First-principles data

We ran RPBE on rescaled r2SCAN geometries on an unsupported (111) film with a thickness of 0.74 nm, made of nickel monoaluminide (NiAl) [Pm-3m] (9 atomic layers, Al-terminated on both sides, ordered N adlayer of 7.1 atoms/nm² on the top surface) (remark: this method missed its lab check on elements' work functions) and found that its (Φ_top + Φ_bottom)/2 is 4.21 eV.